Calculated properties

platinum (Pt) (Fm-3m, cubic), non-close-packed step running along [11-2] on the (111) surface, unreconstructed, one layer high, from the vicinal (243) surface with terraces 8.3 Å wide; r²SCAN+rVV10 on rescaled PBEsol geometries (remark: such dipoles came out smaller than the few measured ones); step dipole moment per period (positive if it lowers the work function) 0.266 D
Co (Fm-3m), A step (close-packed, with a square microfacet) on the (111) surface, unreconstructed, one layer high, from the vicinal (557) surface with terraces 12.0 Å wide; DFT (PBEsol) (remark: such dipoles came out smaller than the few measured ones); step dipole moment per period (positive if it lowers the work function) 0.227 D
titanium nitride (TiN) (Fm-3m, cubic), densely packed B-step with triangular microfacets on the Ti termination of the (111) surface, unreconstructed, one layer high, from the vicinal (331) surface with terraces 6.0 Å wide, second lowest-energy edge termination in PBEsol at midway chemical potentials, whose least coordinated atom is Ti with 2 neighbours, with 0.33 fewer N atoms per period than the crystal and its terraces would have; RPBE on rescaled PBEsol geometries (remark: such dipoles came out smaller than the few measured ones); step dipole moment per period (positive if it lowers the work function) 0.488 D